Computed values

Within r²SCAN, Ti₂WZn (Fm3̄m) is found to have an energy of formation of -0.08 eV per atom.
Within r2SCAN+rVV10, C₈H₅NO₅ (P2₁/c) is found to have an energy of formation of -0.26 eV per atom.
Within r²SCAN, MnPt₂ (Cmcm) is found to have an energy of formation of -0.56 eV per atom.
Within r2SCAN+rVV10, CsErGeSe₃ (P2₁/m) is found to have an energy of formation of -1.45 eV per atom.
BaMg₃Si₂ (C2/m) was studied in r²SCAN, where its energy of formation equals -0.30 eV per atom.
Within r2SCAN+rVV10, indium(III) iodide (C2/c) is found to have an energy of formation of -0.56 eV per atom. In experiments on InI3 (monoclinic, P21/c), the formation enthalpy is -234.7 kJ/mol, or -0.6081 eV/atom (298 K).
Within r²SCAN, Pd₈AgZn₂ (C2/m) is found to have an energy of formation of -0.27 eV per atom.
YCo9Si4 (I4/mcm) was studied in r²SCAN, where its energy of formation equals -0.40 eV per atom.
CaPd2P2 (P4/mmm) was studied in r²SCAN, where its energy of formation equals -0.89 eV per atom.
CsKSiSe₂S (C2/m) was studied in r2SCAN+rVV10, where its energy of formation equals -1.22 eV per atom.
Within r²SCAN, Na₃LiPa₂S₆ (C2/m) is found to have an energy of formation of -1.75 eV per atom.
Within r²SCAN, PdAsTe (P213) is found to have an energy of formation of -0.31 eV per atom.
Hf₄Ni₃Pd (Pmm2) was studied in r²SCAN, where its energy of formation equals -0.53 eV per atom.
Within r²SCAN, Hf2TiCo2Si3 (Cmcm) is found to have an energy of formation of -0.79 eV per atom.
Within r²SCAN, Fe2Pt9Zn (P4/mmm) is found to have an energy of formation of -0.33 eV per atom.
Within r²SCAN, HfTa3Mo4 (P4/mmm) is found to have an energy of formation of -0.12 eV per atom.